Simulation summary

LAK on r²SCAN geometries run on amorphous InGaZnO4 of low density (4.75 g/cm³), O atom (bonded to 1 In and 2 Ga at 1.81 to 2.18 Å), defect-free, quenched sample 8 (remark: such values missed their lab check; a learned potential made the glass) finished: ¹⁷O C_Q = 5.38 MHz
HSE run on 4H-SiC (space group P63mc), B on C's site next to interstitial F, 4H polytype, charge +1, spin 1/2, on the quasi-cubic site of C, about Cs symmetry, nucleus: Si with 3 C at 1.84 to 1.87 Å and 1 B at 2.08 Å, 2.08 Å from the atom with the most spin finished: site spin magnetisation (Voronoi-cell integration) = 0.151 electrons, s contribution to the site's PAW-sphere spin magnetisation = 0.005 electrons, PAW-sphere p spin population of the atom = 0.082 electrons, d contribution to the site's PAW-sphere spin magnetisation = 0.020 electrons
r²SCAN+rVV10//rev-vdW-DF2 run on the reaction TiI4* + SiH3* → TiI3* + SiH3I* on Si-terminated TiSi(210) (axes b < c < a) (remark: the same calculation in rev-vdW-DF2 missed its lab check; close to its periodic image, so may depend on the cell's size) finished: ΔE‡ from the separately adsorbed reactants = 0.49 eV
scalar-relativistic PBE0 run on free pair of neutral oxygen and cadmium atoms, ΔE = E_pair − ΣE_atom, lowest electronic state identified (remark: not checked against measurements) finished: energy relative to the separated atoms at R = 1.8 Å = -0.561 eV, energy relative to the separated atoms at R = 2 Å = -1.020 eV